1. YbPdCu<sub>4</sub> (F-43m), calcium on the ytterbium site (Ca<sub>Yb</sub>), substituted fraction x = 1/4: r2SCAN+SOC substitution energy 0.64 eV
2. Cd<sub>2</sub>HgS<sub>2</sub>Se (I-4m2): HSE06 hybrid DFT calculated widest gap near the Fermi level 1.282 eV, calculated gap between filled and empty levels 1.282 eV